compound  space group  case  method  remark  result
Sm2Hg2W3O12(SO4)  P1  (011) surface  r²SCAN+rVV10  -  surface energy γ 0.53 J/m²
V4BP3  P63/mmc  spin-orbit: if heavy  r2SCAN meta-GGA  -  logarithmically averaged phonon energy ħω_log 31.7 meV; r2SCAN λ⟨ω²⟩ with spin-orbit correction where applied 426 meV²
tetragonal Tm2Au2In  No. 136  -  GGA-PBEsol  4f moments left out  magnetic moment 0.00 μB per atom
rhombohedral La3BiS6  No. 148  -  r²SCAN+rVV10  -  ρ_calc 4.62 g/cm^3; energy above the convex hull of competing phases 77 meV/atom; atomization energy per atom 5.30 eV/atom
MgSb2Se2S2  Pnma  -  r2SCAN meta-GGA  -  shear modulus G 13 GPa; Young's modulus 33 GPa
tetragonal SrAl5Si  No. 123  -  r²SCAN, from the optical spectrum  -  plasma frequency of the Drude term 6.39 eV
RuRh3In4  P4/mmm  -  r²SCAN+rVV10  -  calculated energy gap 0.00 eV
cubic TbPoF  No. 198  -  at 0 K, r²SCAN  -  max. clamped EO coefficient r_ij 5.99 pm/V; max. n³r^S/ε (ε parallel to the field) 6.78 pm/V; clamped Pockels figure of merit n³r maximised over direction 132.6 pm/V
tetragonal ordered Ge0.75Si0.25  No. 115  -  PBEsol, with HSE06's band energies  -  relative contribution of acoustic modes to the resistivity of holes, to the nearest 5% 40 %; momentum scattering time of holes 330 fs; μ_h along c (tetragonal, trigonal or hexagonal) 1800 cm²/(V s); μ_p along the axis of maximum hole mobility, from full matrix elements 1900 cm²/(V s); p-type Seebeck coefficient magnitude predicted by that model for 10¹⁸ carriers/cm³ 320 μV/K; hole density-of-states effective mass (HSE06 bands) 0.34 m0
orthorhombic Lu3B5O12 (001)  No. 53  differently terminated  r2SCAN meta-GGA  may be polar  surface energy γ 2.07 J/m²
rhombohedral TiSnCl6  No. 148  -  r2SCAN meta-GGA  -  electronic dielectric permittivity ε_el (r2SCAN meta-GGA) 6.34
MnGa2Sn  P21/c  -  r2SCAN meta-GGA  -  ρ_calc 6.97 g/cm^3; energy above the convex hull of competing phases 142 meV/atom; atomization energy per atom 3.04 eV/atom; DOS at the Fermi level 0.37 per eV per atom
cubic ZnBe3Te4  No. 215  temperature: 300  Boltzmann equation in PET-MAD, on a structure that the potential relaxed and DFT didn't  -  MLIP-BTE fraction of phonon thermal conductivity arising from intermode tunneling at 300 K 0.81 %; fractional four-phonon scattering rate Γ_4/Γ_tot of heat-carrying phonons at 300 K from the Boltzmann transport equation (BTE) using an ML interatomic potential 8.3 %; cutoff MFP giving half of the total lattice thermal conductivity at 300 K by the BTE with a machine-learned force field 201.2 nm; a-axis lattice thermal conductivity at 300 K (BTE, machine-learned potential) 26.77 W/m·K; κ_L along b at 300 K (BTE, MLIP) 26.77 W/m·K; c-axis lattice thermal conductivity at 300 K from the Boltzmann transport equation with a machine-learned potential 26.77 W/m·K
TiV2O7  R-3  -  r²SCAN+U  -  V/N 15.6 Å³ per atom
InTiGePSe6  R3  -  optB88-vdW  -  V/N 25.8 Å³ per atom
Sn2Se3  Pnma  -  r²SCAN+rVV10  -  incompressibility 28 GPa